Computed values

Within DFT (PBEsol), a Bi dopant on a Ti site (Bi_Ti) (site 1 of 4) in Hf1 N6 Nb1 Ti4 [P3m1] (1 in 16) is found to have a lattice parameter along the a axis of 3.062 Å, a c-axis length of 15.00 Å, an average nearest-neighbor distance at the 6-coordinate dopant site of 2.303 Å and a relative change in volume per atom of 2.987 %.